DFT results

gas-phase reaction [AlH2(NH2)]2 → 2 AlH2(NH2) / PBE0-D3(BJ) (remark: not checked against measurements) / dissociation enthalpy at 298 K: 242.5 kJ mol⁻¹ / entropy change of the reaction at 298 K and 1 bar: 186 J/(mol K)
gas-phase reaction [Ga(NH2)]2 → 2 Ga(NH2) / ωB97M-V//PBE0-D3(BJ) (remark: not checked against measurements) / dissociation enthalpy at 298 K: 78.2 kJ mol⁻¹ / Δ$_{r}$G (298 K, 1 bar): 29 kJ mol⁻¹ / Δ$_{r}$G (500 K, 1 bar): -4 kJ mol⁻¹ / Δ$_{r}$G (700 K, 1 bar): -36 kJ mol⁻¹